DFT (r2SCAN) run on monoclinic Fe15P64Zr (C2) finished: calculated E_gap = 0.3 eV
DFT (r2SCAN) run on Fe3Rh3Si2 (Pmmm) finished: mean E_vac for a set of vacancies = 0.64 eV
r2SCAN+rVV10 run on orthorhombic BaTe3Zr (Pnma) finished: E_f = -1.5 eV per atom
r2SCAN+rVV10 run on tetragonal Cd4CuSe5 (I-4m2) finished: flatness of the minimum-surface-energy crystal shape = 1, Wulff-averaged surface energy = 0.503 J/m²
DFT (r2SCAN) run on hexagonal Ca3La2Pb3 (P63/mcm) finished: bulk modulus B = 38 GPa
DFT (r2SCAN) run on tetragonal As16Be8Si4Sn3W (I-4) (remark: the magnetic order is undecided) finished: magnetic moment per atom = 0.1 μ_B/atom
DFT (r2SCAN) run on sigma-Nb2Pt finished: formation energy E_f of the most favorable swap defect between two different elements = 0.16 eV
the study of adsorption in HSE06 (starting from r2SCAN's structures) run on tetragonal CuHg2InS4(001) (I-42m), slab: large finished: ΔE_H* (HSE06) = 1.09 eV